Q: What does LDA give for a superlattice of alternating (100) layers of anatase TiO₂ and GeO₂ (3 and 1 cation planes in turn, stress-free, space group Pmma, the ideal anatase cell's axes, single domain at 0 K and fixed strain) (remark: the same calculation in r2SCAN+rVV10 missed its lab check)?
A: The average static dielectric constant is 29.3, the static k value (out of plane) is 30.7, the εa(0) is 30.7, the static dielectric tensor component εbb is 36.6 and the c-axis static κ is 20.6.

Task: estimate the r2SCAN result for a (100)-oriented surface of indium(III) arsenide (InAs) [F4̄3m, no. 216] (slab thickness 18.3 Å, surface cell 1×1, ions relaxed, plane spacing d = 1.53 Å at the cut, as-cut terminations In and As) (remark: the clean faces are a reconstruction, which may need heat to form; may depend on the slab's thickness).
Answer: vacuum work function (on the side cut with In outermost) 4.52 eV and vacuum work function (on the side cut with As outermost) 4.32 eV

Q: What does LAK on r2SCAN geometries give for an O atom (bonded to 4 Zn; 3.70 Å from the defect) at an O vacancy with one H 3.7 Å away (charge +1; as H on metal; the missing O was bonded to 3 In and 2 Zn; the metals nearest to the vacant site are Zn at 2.2 Å, In at 2.2 Å, In at 2.3 Å, In at 2.5 Å and Zn at 2.5 Å) in amorphous InGaZnO_x (In/Ga/Zn molar ratio 2/1/3) (remark: such values missed their lab check; a learned potential made the glass; the sign means little, as η is near 1)?
A: The ¹⁷O quadrupole coupling constant (C_Q) is -1.78 MHz.

Task: estimate the r2SCAN+rVV10 result for MoCl₅ on an otherwise clean Al(111) surface (molecular adsorption, coverage 0.91 nm⁻²).
Answer: work function change upon adsorption 1.31 eV and absolute value of the Hirshfeld magnetic moment on the adsorbate 2.85 μ_B

Task: estimate the rev-vdW-DF2 result for H in place of one Al atom 4.2 Å below the Al/Ru-terminated RuAl(110) surface (H sits at the side of the vacancy, whose formation is included).
Answer: z(H) − z(top atoms of clean surface) -4.93 Å, deviation of the hydrogen atom from the regular lattice position 1.14 Å, nearest H–Ru separation 1.79 Å, nearest H–Al separation 2.10 Å, Bader charge on H -0.19 e and greatest distance moved by a host atom 0.11 Å

Task: estimate the r2SCAN+rVV10//rev-vdW-DF2 result for the Al(C₂H₅)₃* fragmentation step giving Al(C₂H₅)₂* + C₂H₅* on a CoAl(110) slab with an Al/Co mixed termination (remark: the same calculation in rev-vdW-DF2 missed its lab check; no saddle, as the path falls straight to the products; the slab's lower magnetic state isn't used; the top lies below the separated reactants or products).
Answer: energy of the highest point on the proposed path relative to the adsorbed reactant -0.11 eV

Task: estimate the PBEsol ΔSCF on r2SCAN+rVV10 geometries result for a surface Zn atom (bonded to 4 O, and to O of the adsorbate; 1.1 Å below the adsorbate-free surface's top heavy atom) beside the adsorbed product of the step OH* + H2O2 → OOH* + H2O on (0001)-oriented wurtzite-phase ZnO, surface-hydroxylated to 5.6 bridging OH groups/nm² (surface coverage 0.92 nm⁻²) (remark: the slab has an unscreened polarization field; the slab's own field lowers the top's lines by roughly 0.2 eV against the substrate's; its calibration, in a metal, may not carry over; the product may have lower forms).
Answer: Zn 2p3/2 core ionization energy (relative to the vacuum level of the surface with no adsorbate, calibrated using one experimental peak) 1024.28 eV

Task: estimate the DD-r2SCAN result for the complex formed by a platinum substitutional and an aluminum substitutional (Pt_Si–Al_Si) in silicon (Si) (net spin moment: 1 μB for charge 0, 0 μB for charge -1) (remark: the spin is unsure).
Answer: (0/-) charge transition level above the VBM 0.65 eV and (0/-) charge transition level below the CBM 0.50 eV

Q: What does r2SCAN give for a Ga atom (bonded to 4 O; 3.93 Å from the defect) at an O vacancy (charge +2; the missing O was bonded to 1 Ga and 2 Zn; nearest metals Zn at 2.0 Å, Ga at 2.0 Å, Zn at 2.2 Å, Ga at 3.2 Å and Zn at 3.2 Å) in amorphous gallium zinc oxide with an atomic Ga:Zn ratio of 1:2 (remark: such values missed their lab check; a learned potential made the glass; includes a lasting rearrangement of the glass; the sign means little, as η is near 1)?
A: The C_Q(⁷¹Ga) is 9.5 MHz and the ηQ is 0.92.

Q: What does r2SCAN (VASP) give for interstitial Cu at the coherent twin boundary on (111) in BP [F-43m] (a rotation twin, charge +1, relative to its lowest site in the bulk on the polar fault's lower-energy side) (remark: not checked against measurements; uncertain by about 0.005 eV from the potential step across the fault)?
A: The site energy E_site for a position adjacent to 4 P and 6 B, offset 4.9 Å from the middle of the fault toward the anion-polar face is 0.813 eV, the site energy E_site for a position adjacent to 4 P and 6 B, offset 7.5 Å from the middle of the fault toward the anion-polar face is 0.815 eV and the site energy at 8.2 Å from the fault center toward the anion face, next to 4 B is 0.001 eV.

Task: estimate the binary-encounter-Bethe (BEB) theory on G0W0 levels//ωB97X-D3(BJ) result for gaseous SiMe2(NEt2) (name: (diethylamido)dimethylsilicon) (remark: this method missed its lab check).
Answer: peak total electron-impact ionisation cross-section 24.7 Å²

Q: What does ωB97M-V with measured sublimation enthalpies give for the MoOCl₄ + HCOOH reaction MoOCl₄(g) + 2 HCOOH(g) → Mo(s) + 2 CO₂(g) + 1/2 O₂(g) + 4 HCl(g) (remark: this method missed its lab check)?
A: The enthalpy of reaction at 298 K is 1.05 eV.

Task: estimate the harmonic transition-state theory on optB88-vdW//rev-vdW-DF2 result for dissociation of adsorbed O₂ into 2 adsorbed O on Ir(111) precovered with 2.5 N,N'-dimethylacetamidinate per nm² (1.61 nm² cell, Me-amd: N,N'-dimethylacetamidinate) (remark: the same calculation in rev-vdW-DF2 missed its lab check on clean surfaces' barriers).
Answer: log10 of the reverse rate coefficient in s⁻¹ per surface site at 300 °C, for unit coverages of the reacting species -5.3

Task: estimate the r2SCAN on r2SCAN+rVV10 geometries result for a C atom (in C2H6Al; bonded to 3 H and Al, and to Hf of the surface) of the adsorbed product of the step O-H* + AlMe3 → O-AlMe2* + CH4 on hydroxyl-covered monoclinic HfO₂(1̄11) with OH densities of 2.3 nm⁻² (terminal) and 2.3 nm⁻² (bridging) (surface coverage 0.76 nm⁻²) (remark: the product may have lower forms).
Answer: Q_Bader of C (ground state) -0.73 e, Bader charge on core-ionised C, counting the hole's positive charge -1.34 e and ΔN_Bader of the adsorbate (core-hole state minus ground state, overestimates charge transfer) 0.15

Task: estimate the r2SCAN with HSE06 band edges result for the boron interstitial (Bᵢ) in zinc blende ZnS (remark: a lower state may be missing; an unsure finite-size correction).
Answer: 0–0 transition energy for electron capture starting from charge state +3 1.75 eV, dFC (electron capture, initial charge state +3) 0.44 eV, avg. phonon energy (e⁻ capture at q = +3) 28 meV, lower bound on the electron–phonon coupling strength (Huang–Rhys S) for electron capture at defect charge +3 15.8, classical electron capture barrier ΔEb (initial charge +3) 0.96 eV and emission bandwidth at 300 K for electron capture by a center of charge +3 0.37 eV

Task: estimate the r2SCAN result for an O atom (bonded to 1 In and 2 Ga; 3.63 Å from the defect) at an O vacancy (charge 0; the missing O was bonded to 1 In and 2 Ga; nearest metals Ga at 1.5 Å, In at 1.5 Å, Ga at 2.5 Å, Ga at 3.3 Å and In at 3.4 Å) in amorphous indium gallium oxide with an atomic In:Ga ratio of 1:2 (remark: such values missed their lab check; a learned potential made the glass).
Answer: ¹⁷O quadrupole coupling constant (C_Q) 5.36 MHz and ηQ 0.46